Formula; Symmetry; Case; Method; Result
AlInY4Si4; P4/m, tetragonal; gap: HSE06, wavelength: 365, period: 100, width: 30, height: 150; r2SCAN, with independent particles; "thin-film refractive index (n) at λ = 365 nm 2.56; k (film, λ = 365 nm) 3.17"
Pt2RhHf2MgSb3; P3m1, trigonal; gap: own, wavelength: 365, period: 100, width: 30, height: 150; r2SCAN, with independent particles; "thin-film refractive index (n) at λ = 365 nm 3.64; k (film, λ = 365 nm) 2.41"
Ti4Li2O9; P-3c1, trigonal; gap: G0W0, wavelength: 365, pitch: 164, height: 292; r2SCAN with the gap of G0W0@r2SCAN, with independent particles; "thin-film refractive index (n) at λ = 365 nm 2.37; k (film, λ = 365 nm) 0.00"
ReMoN; P6_3mc, hexagonal; gap: HSE06, wavelength: 365, period: 100, width: 30, height: 150; PBEsol, with independent particles; "thin-film refractive index (n) at λ = 365 nm 4.07; k (film, λ = 365 nm) 3.03"
Pb2AgLi3Te4; P3m1, trigonal; gap: HSE06, wavelength: 365, period: 100, width: 30, height: 100; r2SCAN+rVV10 with the gap of HSE06, with independent particles; "thin-film refractive index (n) at λ = 365 nm 4.08; k (film, λ = 365 nm) 2.45"
VRh11O18; P3, trigonal; gap: own, wavelength: 365, period: 100, width: 30, height: 150; r2SCAN+U, with independent particles; "thin-film refractive index (n) at λ = 365 nm 2.54; k (film, λ = 365 nm) 2.32"
Ni4CoW2; C2/m, monoclinic; gap: HSE06, wavelength: 365, period: 100, width: 30, height: 150; r2SCAN, with independent particles; "thin-film refractive index (n) at λ = 365 nm 3.09; k (film, λ = 365 nm) 3.96"
Ti2Zr6Pb16Ba9O25Se2S14; Fmm2, orthorhombic; -; r2SCAN with the gap of HSE06, with independent particles; thin-film refractive index (n) at λ = 365 nm 3.56
Mo2Rh3PdO12; Cmm2, orthorhombic; gap: HSE06, wavelength: 365, period: 100, width: 30, height: 150; r2SCAN+U, with independent particles; "thin-film refractive index (n) at λ = 365 nm 2.62; k (film, λ = 365 nm) 1.39"
half-Heusler BiCoHf; F-43m, cubic; gap: G0W0, wavelength: 365, period: 100, width: 30, height: 150; r2SCAN with the gap of G0W0@r2SCAN, with independent particles; "thin-film refractive index (n) at λ = 365 nm 4.08; k (film, λ = 365 nm) 3.09"
nickel dioxide; C2/m, monoclinic; gap: HSE06, wavelength: 365, period: 100, width: 30, height: 200; r2SCAN with the gap of HSE06, with independent particles; "thin-film refractive index (n) at λ = 365 nm 3.72; k (film, λ = 365 nm) 2.28"
Ni2LiO4; P4_332, cubic; gap: own, wavelength: 365, period: 100, width: 30, height: 150; r2SCAN+U, with independent particles; "thin-film refractive index (n) at λ = 365 nm 2.82; k (film, λ = 365 nm) 1.88"